Ba2SrY4O9 (space group #146) was studied in DFT (LDA) (remark: doubtful: it includes the strain energy of another functional's geometry), where its energy of mixing from Sr3Y4O9 and Ba3Y4O9 in the R3 structure equals 11.83 meV/atom.
Within DFT (LDA), BaSr2Y4O9 (space group #146) (remark: doubtful: it includes the strain energy of another functional's geometry) is found to have an energy of mixing from Sr3Y4O9 and Ba3Y4O9 in the R3 structure of 1.873 meV/atom.